Task: estimate the DFT-LDA result for a (001) surface slab of MoNb2Ti4 (about 12 Å thick ({11-20} on the underlying hexagonal axes), with Ta for the outermost Nb).
Answer: workfunction 4.27 eV

Task: estimate the DFT (r2SCAN) result for the (100) surface of Ni5Pd4Fe4 (I4/m, tetragonal) (14.0 Å film).
Answer: workfunction 4.46 eV

Task: estimate the DFT (r2SCAN) result for the (100) surface of ordered PbS0.75Se0.25 (Pmmn, orthorhombic) (6.3 Å film).
Answer: workfunction 4.28 eV

Task: estimate the r²SCAN+D3(BJ) result for the (001) surface of ordered Sr0.7Ca0.3 (P-1, triclinic) (10.2 Å film).
Answer: workfunction 2.72 eV

Task: estimate the DFT (r2SCAN) result for the (010) surface of Sn3AgNi3 (Cm, monoclinic) (6.1 Å film).
Answer: workfunction 4.45 eV

Task: estimate the DFT (r2SCAN) result for the (010) surface of PtZnLa2O6 (P21/c, monoclinic) (5.7 Å film).
Answer: workfunction 5.12 eV

Task: estimate the DFT-LDA result for the (0001) surface of η-Ni3Ti (P63/mmc, hexagonal) (14.4 Å film) (remark: doubtful).
Answer: workfunction 5.16 eV

Q: What does r²SCAN+D3(BJ)-ATM give for a 2D form of Nb2CuSe6 (C2/m, monoclinic) (2 layers)?
A: The workfunction is 5.21 eV.

Q: What does WC give for the (110) surface of orthorhombic platinum silicide (9.1 Å film)?
A: The workfunction is 4.74 eV.
In experiments on PtSi (Pnma), the work function is 5.4 eV (300 K).

Q: What does DFT (r2SCAN) give for the (10-11) surface of Bi4AuPd2 (R-3m, rhombohedral) (3.9 Å film)?
A: The workfunction is 4.22 eV.

Task: estimate the DFT (r2SCAN) result for the (100) surface of marcasite FeS2 (Pnnm) (11.0 Å film) (remark: doubtful).
Answer: workfunction 4.74 eV

Task: estimate the r²SCAN+rVV10 result for the (100) surface of Nb2Ni (I4/mcm) (12.3 Å film).
Answer: workfunction 3.67 eV

Q: What does r²SCAN+D3(BJ) give for the (010) surface of ZnZr2Si (Amm2, orthorhombic) (7.6 Å film)?
A: The workfunction is 3.84 eV.

Task: estimate the DFT-LDA result for the (010) surface of MnAl2 (Fddd) (7.9 Å film).
Answer: workfunction 4.71 eV

Q: What does DFT (r2SCAN) give for a (100) surface slab of AgMgSr (about 8 Å thick (on the ordered crystal's own axes), with Cu for the outermost Ag)?
A: The workfunction is 3.26 eV.

Q: What does DFT (PBEsol) give for a neutral W-on-Se antisite (site 3 of 6) in a sheet of WZrPdSe6 (27-atom cell)?
A: The workfunction is 5.00 eV.

Task: estimate the r²SCAN+SOC result for the (11-20) surface of iridium monoboride (IrB) (P-6m2, hexagonal) (7.5 Å film).
Answer: workfunction 5.40 eV

Q: What does DFT (r2SCAN) give for a (110) surface slab of Mo2Ti (about 11 Å thick, with Ta for the outermost Ti)?
A: The workfunction is 4.65 eV.

Q: What does hybrid DFT (HSE06) give for a (001) film of Ba4InO (about 9 Å thick (on the ordered crystal's own axes), with Ca for the outermost Ba)?
A: The workfunction is 2.59 eV.

Task: estimate the DFT-LDA result for the (100) surface of Ag4Pd2Ba (I4/mmm, tetragonal) (3.5 Å film).
Answer: workfunction 4.68 eV

Q: What does mBEEF give for the (010) surface of Zn5Ni2La (Immm, orthorhombic) (10.8 Å film)?
A: The workfunction is 3.88 eV.

Task: estimate the optB88-vdW result for the (110) surface of Y2SiS (I41/amd) (9.9 Å film).
Answer: workfunction 3.87 eV

Task: estimate the hybrid DFT (HSE06) result for the (110) surface of Hf5MnRh4 (P4/mmm) (9.0 Å film).
Answer: workfunction 3.98 eV

Q: What does hybrid DFT (HSE06) give for the (001) surface of CoNbSi (P4/nmm, tetragonal) (6.2 Å film)?
A: The workfunction is 3.42 eV.